DFT results

formula  symmetry  system  theory  remark  result
(111)-oriented ZrCd$_3$ surface  Pm-3m, No. 221  10.0 Å thick film  HSE03  doubtful: it includes the strain energy of another functional's geometry  surface energy 1.04 J/m^2
Ti$_3$Fe$_2$Pd  -  (110)-oriented slab, slab thickness of about 8 Å, indexed in the ordered cell, Fe atoms nearest the surface replaced with Mn  DFT (PBEsol)  -  work function Φ 4.53 eV
(010)-oriented Cd$_5$ZnO$_6$ surface  C2/m, No. 12  4.9 Å thick film  HISS  -  E$_{vac}$ − E$_{CBM}$ 4.57 eV
FeRu$_3$Al$_{12}$  Amm2, No. 38  -  SevenNet-0 (machine-learned potential)  -  highest phonon frequency at q = 0 for the cell used in the calculation 360.9 cm^-1; energy relative to the composition-weighted average of FeAl$_3$ and RuAl$_3$ in their P42/mnm forms -25.69 meV atom⁻¹
(100)-oriented GaB$_2$P$_3$ surface  Imm2, No. 44  10.1 Å thick film  DFT (r2SCAN)  -  surface energy 1.18 J/m^2
Sr$_2$RuRhSi$_2$  P-4m2, No. 115  Ge$_{Si}$, x_Ge = 25%  DFT (r2SCAN)  doubtful: it relaxed to a cell whose proportions differ from the given one's by over 8%  DOS within ~0.4 eV of E$_F$ 0.519 states/eV per atom
WMoS$_2$Se$_2$  P2/m, No. 10  two-dimensional (2D) nanosheet, 2 layers thick  HSE06+D3  -  mean nearest-neighbor separation 2.428 angstrom; thickness t measured between outermost atomic centres 9.614 angstrom; average spacing between neighboring layers 6.344 angstrom
Ga$_2$Al$_2$NP$_3$  R3m, No. 160  -  DFT (PBEsol)  -  lowest zone-centre optic mode frequency (negative when imaginary) 67.44 cm^-1
Mo$_2$PtC  P-3m1, No. 164  S$_{C}$, substitution level 1/9  WC  doubtful: it includes the strain energy of another functional's geometry  substitutional energy 1.81 eV
(0001)-oriented YLuO$_3$ surface  R-3, No. 148  9.9 Å thick film  r²SCAN+SOC  -  surface energy 1.60 J/m^2
CrB-type NbB  -  Ga$_{B}$, substitution level 1/14  DFT (r2SCAN)  -  cell length a 3.332 angstrom; cell parameter along the b axis 8.812 angstrom; c 3.208 angstrom; average distance from the dopant site to its 2 nearest neighbors 2.111 angstrom; atomic volume change ΔΩ/Ω$_0$ 3.115 %
NaAg$_5$As$_2$S$_8$  Pm, No. 6  -  PET-OMAD-S (machine-learned potential)  -  transverse sound velocity v$_t$ of the polycrystalline aggregate 1.643 km/s; Debye characteristic temperature from elastic data 195.9 K
(11-20)-oriented MoRu$_2$Co surface  P-6m2, No. 187  5.4 Å thick film  r²SCAN+rVV10  -  DOS within ~0.2 eV of E$_F$ 0.933 states/eV per atom; spin polarization ratio near the Fermi energy -12.88 %; largest local spin magnetic moment μ$_{spin}$ 2.196 μB
(001)-oriented γ-TaNO surface  -  12.8 Å thick film  DFT (r2SCAN)  -  surface energy 1.23 J/m^2
Pd$_4$NiAl$_5$  P4/mmm, No. 123  -  BEEF-vdW  -  DOS within ~0.2 eV of E$_F$ 0.323 states/eV per atom
Sn$_4$S$_3$SeTe$_4$  Cm, No. 8  neutral V$_{Sn}$ (site 3 of 3), 48-atom supercell, referenced to the pure elements  OFR2  doubtful: it includes the strain energy of another functional's geometry  energy of formation 0.98 eV
(10-10)-oriented Nb$_4$V$_2$C$_3$ surface  P31m, No. 157  18.2 Å thick film  DFT (r2SCAN)  -  mean nearest-neighbor separation 2.078 angstrom; separation of the film's two opposite outermost atomic planes 16.81 angstrom; smallest interatomic separation 1.949 angstrom
Y4RuIr2  R-3m  -  r²SCAN+SOC  -  DOS within ~0.4 eV of E$_F$ 0.527 states/eV per atom
KLiHgF$_6$  P312, No. 149  neutral He$_{i}$, simulation box of 27 atoms  hybrid DFT (HSE06)  doubtful: the average over energy may be far from the value at the Fermi level itself, and can even change the other way  DOS within ~0.4 eV of E$_F$ 0.549 states/eV per atom
Ga$_4$Al$_3$P$_7$  Imm2, No. 44  neutral V$_{Al}$ (site 2 of 2), 28-atom supercell, referenced to the pure elements  DFT (r2SCAN)  -  energy of formation 5.31 eV
Rh4Ni  Immm  -  DFT (PBEsol)  -  DOS within ~0.2 eV of E$_F$ 1.507 states/eV per atom; G$_{Hill}$ 148.7 GPa; Young's modulus (Voigt–Reuss–Hill average) 379.6 GPa; Poisson's ratio (Hill) 0.276; polycrystalline longitudinal sound velocity 6.314 km/s; transverse sound velocity v$_t$ of the polycrystalline aggregate 3.512 km/s
Hf$_3$Ru$_2$Ir  P4/mmm, No. 123  -  PET-OMat-S (machine-learned potential)  -  volume per atom 17.2 Å³ per atom
KAlSiO4  I-4  Pb substituting for Al, 1 in 4  DFT (r2SCAN)  -  net spin magnetic moment per cell 1 μB; largest local spin magnetic moment μ$_{spin}$ 0.194 μB
(11-20)-oriented Rh$_3$Co$_4$ surface  R-3m, No. 166  6.5 Å thick film  DFT (r2SCAN)  -  DOS within ~0.2 eV of E$_F$ 0.866 states/eV per atom; largest local spin magnetic moment μ$_{spin}$ 2.214 μB